DFT results

According to r2SCAN+rVV10, Cs3Nb2Br9 in P63/mmc has a crystal density of 4.67 g/cm³, a formation energy ΔE<sub>cp</sub> relative to the most competing phases of -21 meV/atom and an E<sub>coh</sub> per atom of 3.65 eV/atom.
At the r²SCAN level, orthorhombic TiAlSi in Cmcm, no. 63 shows a crystal density of 3.83 g/cm³, a formation energy ΔE<sub>cp</sub> relative to the most competing phases of 55 meV/atom, an E<sub>coh</sub> per atom of 4.82 eV/atom and a N(E<sub>F</sub>) of 0.37 per eV per atom.
At the r2SCAN+rVV10 level, orthorhombic La<sub>3</sub>Si<sub>2</sub>I<sub>2</sub> in Immm, no. 71 shows a crystal density of 5.36 g/cm³, a formation energy ΔE<sub>cp</sub> relative to the most competing phases of 49 meV/atom, an E<sub>coh</sub> per atom of 4.80 eV/atom and a N(E<sub>F</sub>) of 0.26 per eV per atom.
According to r²SCAN, CaTa4O11 in P6322 has a crystal density of 7.58 g/cm³, a formation energy ΔE<sub>cp</sub> relative to the most competing phases of -13 meV/atom and an E<sub>coh</sub> per atom of 7.29 eV/atom. In the lab, it shows a density of 7.54 g/cm³ (calciotantite).
At the r2SCAN+rVV10 level, tetragonal Ba<sub>4</sub>H<sub>4</sub>ICl<sub>3</sub> in P4mm, no. 99 shows a crystal density of 4.42 g/cm³, a formation energy ΔE<sub>cp</sub> relative to the most competing phases of 19 meV/atom and an E<sub>coh</sub> per atom of 3.75 eV/atom.
According to r²SCAN, orthorhombic YbRhIn<sub>4</sub> in Pmma, no. 51 has a crystal density of 8.99 g/cm³, a formation energy ΔE<sub>cp</sub> relative to the most competing phases of 26 meV/atom, an E<sub>coh</sub> per atom of 3.37 eV/atom and a N(E<sub>F</sub>) of 0.40 per eV per atom.
At the r²SCAN level, tetragonal Ta<sub>4</sub>CoGe in I422, no. 97 shows a crystal density of 14.70 g/cm³, a formation energy ΔE<sub>cp</sub> relative to the most competing phases of 31 meV/atom, an E<sub>coh</sub> per atom of 7.04 eV/atom and a N(E<sub>F</sub>) of 0.76 per eV per atom.
At the r²SCAN level, tetragonal YZr<sub>2</sub>TaO<sub>8</sub> in I-42m, no. 121 shows a crystal density of 6.81 g/cm³, a formation energy ΔE<sub>cp</sub> relative to the most competing phases of 41 meV/atom and an E<sub>coh</sub> per atom of 7.46 eV/atom.
According to r²SCAN, tetragonal CaAl<sub>2</sub>Te<sub>4</sub> in I-4, no. 82 has a crystal density of 4.15 g/cm³, a formation energy ΔE<sub>cp</sub> relative to the most competing phases of 55 meV/atom and an E<sub>coh</sub> per atom of 3.52 eV/atom.
According to r²SCAN, orthorhombic SrPtTl<sub>2</sub> in Cmcm, no. 63 has a crystal density of 11.14 g/cm³, a formation energy ΔE<sub>cp</sub> relative to the most competing phases of -12 meV/atom, an E<sub>coh</sub> per atom of 3.45 eV/atom and a N(E<sub>F</sub>) of 0.53 per eV per atom.
At the r²SCAN level, tetragonal CsBrF<sub>2</sub> in P4/mmm, no. 123 shows a crystal density of 3.91 g/cm³, a formation energy ΔE<sub>cp</sub> relative to the most competing phases of 19 meV/atom and an E<sub>coh</sub> per atom of 2.81 eV/atom.
At the r2SCAN+rVV10 level, Ca2Pd2H5 in P4/mmm shows a crystal density of 5.00 g/cm³, a formation energy ΔE<sub>cp</sub> relative to the most competing phases of 3 meV/atom, an E<sub>coh</sub> per atom of 3.38 eV/atom and a N(E<sub>F</sub>) of 0.15 per eV per atom.
At the r²SCAN level, tetragonal Na<sub>2</sub>HfF<sub>6</sub> in P4<sub>2</sub>/mnm, no. 136 shows a crystal density of 4.31 g/cm³, a formation energy ΔE<sub>cp</sub> relative to the most competing phases of 13 meV/atom and an E<sub>coh</sub> per atom of 5.18 eV/atom.
At the LDA level, tetragonal ScAl<sub>2</sub> in I4<sub>1</sub>/amd, no. 141 shows a crystal density of 3.18 g/cm³ and a N(E<sub>F</sub>) of 0.67 per eV per atom. In experiments on ScAl2 (Fd-3m), the density is 3.017 g/cm³ (X-ray density).
At the r²SCAN level, cubic Mn<sub>3</sub>GaN in Pm-3m, no. 221 shows a crystal density of 6.48 g/cm³, a formation energy ΔE<sub>cp</sub> relative to the most competing phases of -17 meV/atom, an E<sub>coh</sub> per atom of 3.87 eV/atom and a N(E<sub>F</sub>) of 0.52 per eV per atom.
According to PBEsol, rhombohedral Hf<sub>2</sub>CN in R-3m, no. 166 has a crystal density of 13.43 g/cm³ and a N(E<sub>F</sub>) of 0.23 per eV per atom.